Formula & Space group & Method & Volume [Å³ per atom] \\
\hline
Rb$_{6}$SbO$_{5}$Cl & F$\bar{4}$3m, No. 216 & r2SCAN+rVV10 & 28 \\